Within HSE06 hybrid DFT, P substituting for C (site 1 of 2) in graphite (C) in P63/mmc (1 in 36) is found to have a theoretical highest occupied to lowest unoccupied eigenvalue gap of 0.000 eV.

Ge substituting for N (site 3 of 3) in Sc4AlN5 in Immm (20% Ge) was studied in optB88-vdW, where its theoretical highest occupied to lowest unoccupied eigenvalue gap equals 0.000 eV.

Ge replacing As in CdAs2 (cadmium diarsenide) in I4122, #98 (+1% equibiaxial strain parallel to (001), Ge doping level 25%) was studied in DFT-LDA, where its theoretical highest occupied to lowest unoccupied eigenvalue gap equals 0.000 eV.

Within r2SCAN meta-GGA, Pb replacing In in InGaAsBi in R3m, #160 (1 of 7 replaced) is found to have a theoretical highest occupied to lowest unoccupied eigenvalue gap of 0.000 eV.

Within DFT-LDA, Cd replacing Sb (next to 6 Se) in GeSb2Se2Te2 in R3m, #160 (1 of 8 replaced) is found to have a theoretical highest occupied to lowest unoccupied eigenvalue gap of 0.000 eV.

Within HSEsol, Sn replacing Sb in a sheet of InSbSe2Te (doped with 25% tin) is found to have a theoretical highest occupied to lowest unoccupied eigenvalue gap of 0.000 eV.

Within DFT (PBEsol), Cd substituting for In (site 2 of 6) in In6As5Sb in P3m1 (5.56% Cd) is found to have a theoretical highest occupied to lowest unoccupied eigenvalue gap of 0.000 eV.

N replacing O (next to 1 Cd and 3 Zn) in CdZnO2 in P3m1, #156 (doped with 5.56% nitrogen) was studied in RPBE, where its theoretical highest occupied to lowest unoccupied eigenvalue gap equals 0.019 eV.

Ti substituting for Ca (8-fold site) in Ca2SrMgSi2 in P21/c (1 in 8) was studied in DFT (PBE), where its theoretical highest occupied to lowest unoccupied eigenvalue gap equals 0.000 eV.

In substituting for Co in CoCO3 in R-3c (1 in 8) was studied in DFT (PBE) (remark: not the ground state), where its theoretical highest occupied to lowest unoccupied eigenvalue gap equals 0.000 eV.

Zn replacing Ga in CaGaGeH in P3m1, #156 (1 of 9 replaced) was studied in DFT-LDA, where its theoretical highest occupied to lowest unoccupied eigenvalue gap equals 0.000 eV.

Within r2SCAN meta-GGA, Sn replacing Sb in SrHfSb2Te2 in P4mm, #99 (1 of 8 replaced) is found to have a theoretical highest occupied to lowest unoccupied eigenvalue gap of 0.000 eV.

Within PBE+D3(BJ), Mg6As2BiSb in Fmm2 is found to have a theoretical highest occupied to lowest unoccupied eigenvalue gap of 0.000 eV.

Within HSE06 hybrid DFT, a neutral Si vacancy in Si in R-3m (under +1% of biaxial strain in the (111) plane, 32-atom cell) is found to have a theoretical highest occupied to lowest unoccupied eigenvalue gap of 0.000 eV.

Within DFT-LDA, a neutral F interstitial in Ge3Si7 in Cm (30-atom cell) is found to have a theoretical highest occupied to lowest unoccupied eigenvalue gap of 0.000 eV.

Within r2SCAN+D3(BJ), a neutral missing Zn atom (site 1 of 4) in MgZn4Te5 in Cm, #8 (30-atom supercell) is found to have a theoretical highest occupied to lowest unoccupied eigenvalue gap of 0.000 eV.